DFT results

| crystal | case | functional | remark | ΔEb for hole capture, q = 0 (classical, from potential energy curves along the configuration coordinate) [eV] |
|---|---|---|---|---|
| baddeleyite-type HfO₂ | N interstitial defect (Nᵢ), spin state with total moment 0 μB for defect charge +1 and 1 μB for defect charge 0, metastable form of the defect at charge +1 | DD-r2SCAN | a lower electronic state was found; one vibration describes it poorly; the host also self-traps holes; such barriers missed their lab check, and real ones can be far lower | 0.13 |